Computed values

Crystal  Space group  Case  Functional  Defect formation enthalpy ΔH$_f$ [eV]
Nb2 Pt1 Ti1  P4$_2$/mmc, #131  point defect Vac$_{\mathrm{Ti}}^{0}$, 32-atom cell, chemical potentials of the pure elements  r2SCAN  3.04
Hf1 Pt2 S3 Se3  P3m1, #156  point defect S$_{\mathrm{Pt}}^{0}$ (next to 6 S), 36-atom cell, chemical potentials of the pure elements  r2SCAN+D3(BJ)  2.97